r2SCAN+rVV10 predicts that a free-standing (210) slab of antipolar orthorhombic (Pbca) HfO2 with 7 cation layers (Miller indices referred to a 10.0 × 5.2 × 5.0 Å cell, clean surface) (remark: not checked against measurements) has an ECoN in cation layer 7 (numbered from the side with the higher vacuum level) of 5.3.
r2SCAN+rVV10 gives a free-standing (101) slab of polar orthorhombic (Pca21) ZrO2 with 12 cation layers (polar along c, F⁻ addition (positive face) paired with O-to-F exchange (negative face), 1 of each per cell, in-plane area 37 Å²) (remark: not checked against measurements) an ECoN in cation layer 7 (numbered from the positive face of the polarization) of 6.8, an ECoN in cation layer 8 (numbered from the positive face of the polarization) of 6.7, an ECoN in cation layer 9 (numbered from the positive face of the polarization) of 6.6, an ECoN in cation layer 10 (numbered from the positive face of the polarization) of 6.7, an ECoN in cation layer 11 (numbered from the positive face of the polarization) of 6.5 and an ECoN in cation layer 12 (numbered from the positive face of the polarization) of 5.1.
r2SCAN+rVV10 predicts that a free-standing (001) film of 12 cation layers cut from monoclinic (P21/c) Hf0.5Zr0.5O2 (Hf and Zr in alternate planes, bare) (remark: not checked against measurements) has an ECoN in cation layer 7 (numbered from the side with the higher vacuum level) of 6.7, an ECoN in cation layer 8 (numbered from the side with the higher vacuum level) of 6.7, an ECoN in cation layer 9 (numbered from the side with the higher vacuum level) of 6.7, an ECoN in cation layer 10 (numbered from the side with the higher vacuum level) of 6.6, an ECoN in cation layer 11 (numbered from the side with the higher vacuum level) of 6.3 and an ECoN in cation layer 12 (numbered from the side with the higher vacuum level) of 4.9.
r2SCAN+rVV10 predicts that an unsupported (0001) nanosheet of 10 cation layers taken from the wurtzite polymorph of ZnO (P6_3mc) (pristine surface) (remark: not checked against measurements; the relaxation didn't fully converge) has an ECoN in cation layer 7 (numbered from the positive face of the polarization) of 4.0, an ECoN in cation layer 8 (numbered from the positive face of the polarization) of 4.0, an ECoN in cation layer 9 (numbered from the positive face of the polarization) of 3.9 and an ECoN in cation layer 10 (numbered from the positive face of the polarization) of 3.8.
r2SCAN+rVV10 gives a freestanding (210)-oriented film of rocksalt MgO (Fm-3m, 26 cation layers thick) (pristine surface) (remark: not checked against measurements) an effective co-ordination number of cation layer 7, counting inwards from each face and averaging the two of 6.0, an effective co-ordination number of cation layer 8, counting inwards from each face and averaging the two of 6.0, an effective co-ordination number of cation layer 9, counting inwards from each face and averaging the two of 6.0, an effective co-ordination number of cation layer 10, counting inwards from each face and averaging the two of 6.0, an effective co-ordination number of cation layer 11, counting inwards from each face and averaging the two of 6.0 and an effective co-ordination number of cation layer 12, counting inwards from each face and averaging the two of 6.0.